Computed values

Compound & Space group & Method & Theoretical band gap [eV] \\
\hline
monoclinic ThCeCa₂P₄ & P2/m & HSE06 & 0.98 \\
monoclinic FeZnRb₄Cs₂O₅ & Cm & r2SCAN+U & 1.94 \\
orthorhombic Li₂RbAs & Pmmn & r2SCAN+rVV10 & 1.05 \\
triclinic C₃₄H₂₆ & P1̄ & HSE06 & 2.41 \\
orthorhombic Cr₂MoSi₆ & C222 & HSE06 & 1.11 \\
tetragonal MnMgAs & P4/nmm & HSE06 & 0.00 \\
WMo2Te4S2 & P3m1 & HSE06 & 0.09 \\
CaRhSiN & P4/nmm & HSE06 & 0.00 \\
Cs2Np2O7 & Pbam & r2SCAN+U & 2.13 \\
tetragonal InKBrCl & P4mm & HSE06 & 2.05 \\
Sr2LaUS6 & P21/c & HSE06 & 2.62 \\
orthorhombic RhCoNb & Ima2 & r2SCAN & 0.00 \\